{"formula": "α-cristobalite SiO₂(101) slab terminated by 4.9 single Si–OH groups per nm² of surface", "case": "etch step (*O)3Si(CH3) + HF(g) → (*O)3SiF + CH4(g) (HF replacing CH3), 1.63 nm² cell", "xc": "transition-state theory on rev-vdW-DF2//r²SCAN+rVV10", "remark": "r2SCAN+rVV10 missed its lab check on barriers", "decadic logarithm of the barrier-crossing frequency per vacant site in s⁻¹ from the gas at 1 Torr and 25 °C": -22.5, "decadic logarithm of the barrier-crossing frequency per vacant site in s⁻¹ from the gas at 1 Torr and 250 °C": -11.8, "decadic logarithm of the barrier-crossing frequency per vacant site in s⁻¹ from the gas at 1 Torr and 600 °C": -6.1, "log10 of the rate constant in s⁻¹ for reaction from the adsorbed state at 25 °C": -21.0, "log10 of the rate constant in s⁻¹ for reaction from the adsorbed state at 250 °C": -6.6, "log10 of the rate constant in s⁻¹ for reaction from the adsorbed state at 600 °C": 1.1}
{"formula": "low-density amorphous InGaZnO₄ (4.75 g/cm³)", "case": "Zn atom (bonded to 4 O at 1.91 to 2.07 Å), defect-free, quenched sample 4", "xc": "DFT-r2SCAN", "remark": "such values missed their lab check; a learned potential made the glass", "QCC C_Q for Zn-67 [MHz]": 21.2, "asymmetry parameter η of the electric field gradient tensor": 0.74}
{"formula": "tetragonal P4mm PbTiO₃(001) slab between two VN(001) contacts held at the same potential", "case": "17 cation planes thick, ending in TiO2, rock-salt VN strained to fit the film, abrupt single-domain model", "xc": "r²SCAN+rVV10", "remark": "not checked against measurements; the electrode is strained by up to 5.3%; sensitive to the k-mesh; carriers spilled into the film in r2SCAN+rVV10, so barriers and fields reflect a pinned band edge, not the interface", "internal electric field along the film normal (positive along the polarization) [MV/cm]": -1.8}
{"formula": "the reaction MoOCl4* + Si* → MoOCl3* + SiCl* on Si-terminated Mo3Si(110)", "xc": "optB88-vdW//rev-vdW-DF2", "remark": "this method puts whole depositions too far uphill", "reaction energy with each species adsorbed separately [eV]": -0.32}